Calculated properties

Q: What does r2SCAN meta-GGA give for monoclinic B1 Be1 O6 V1 Zn1 in C2?
A: The density is 3.80 g/cm³, the energy above competing phases is 143 meV/atom and the cohesive energy is 5.65 eV/atom.

Q: What does G0W0@r2SCAN, with spin-orbit coupling where it matters, at 300 K give for orthorhombic B4 Mo1 Y1 in Pbam (start: r²SCAN, carriers: electrons)?
A: The density-of-states mass of the electrons by G0W0 is 1.44 mₑ.

Task: estimate the at 0 K, the Pockels tensor result for In2TeSe4 in C2/m.
Answer: largest clamped Pockels coefficient r 0.00 pm/V, clamped n³r over the permittivity along the field in the best direction 0.00 pm/V and largest clamped n³r 0.00 pm/V

Q: What does r2SCAN+U, harmonic give for Pt2TiO6 in P42/mnm?
A: The lowest optical phonon at Γ (negative if imaginary) by r2SCAN+U is 93 cm⁻¹, the highest phonon at Γ without the LO shift by r2SCAN+U is 799 cm⁻¹, the lowest phonon among the waves that double the cell (negative if imaginary) by r2SCAN+U is 62 cm⁻¹, the most imaginary phonon (negative, or 0 if there is none) by r2SCAN+U is 0 cm⁻¹, the top of the phonon spectrum by r2SCAN+U is 801 cm⁻¹ and the mean phonon frequency by r2SCAN+U is 412 cm⁻¹.

Task: estimate the r2SCAN meta-GGA result for orthorhombic O6 Ta2 Yb1 in Pnma.
Answer: density 9.46 g/cm³, energy above competing phases -41 meV/atom and cohesive energy 7.17 eV/atom

Q: What does G0W0@HSE06 with spin-orbit coupling give for cubic Ge7 Ir3 in Im-3m?
A: The inversion energy by G0W0 (negative if inverted) is 0.00 eV and the margin of the class by G0W0 is 0.00 eV.

Q: What does r2SCAN+U give for tetragonal FeO (iron(II) oxide) in I-4m2 (temperature: 300)?
A: The share of the heat-carrying phonons' scattering that is by four-phonon collisions in r2SCAN+U at 300 K is 21 % and the free path beyond which half of the heat is carried at 300 K by the Boltzmann equation in r2SCAN+U is 13.5 nm.

Task: estimate the BSE on r2SCAN result for rhombohedral (NO)(PF6) (nitrosonium hexafluorophosphate) in R3.
Answer: linear dichroism of the N K edge 25.88 Mb and depth of the N K edge's first peak under the conduction band by the Bethe-Salpeter equation 9.3 eV

Task: estimate the r2SCAN meta-GGA result for cubic Co1 Mn1 Ru1 Sb1 in F-43m.
Answer: largest atomic moment 3.62 μB, magnetisation 1.02 T, size of the spin polarisation at Fermi level 87 % and lead of parallel spins over the best other order 165 meV per magnetic atom

Q: What does r2SCAN+rVV10 give for cubic Pt1 S1 Si1(100) surface in P213?
A: The surface energy is 1.53 J/m².

Task: estimate the r2SCAN meta-GGA result for cubic Hf3 N3 O1 in I-43m.
Answer: bulk modulus 155 GPa

Q: What does r2SCAN meta-GGA give for monoclinic In5 Li5 Ni3 O15 Zn2 in C2?
A: The calculated band gap is 1.99 eV.